Calculated properties

Formula & Functional & Remark & Clamped-ion relative permittivity & Relative permittivity ε$_{r}$ (static) \\
\hline
glassy SiO$_{2}$-ZrO$_{2}$-B$_{2}$O$_{3}$ (molar ratio 74.3:20.9:4.7) & r2SCAN+rVV10 & a learned potential made the glass & 2.53 & 5.74 \\
glassy In$_{2}$O$_{3}$-SnO$_{2}$-GeO$_{2}$ (molar ratio 24.2:48.4:27.3) & r2SCAN+rVV10 & a learned potential made the glass & 4.09 & 13.8 \\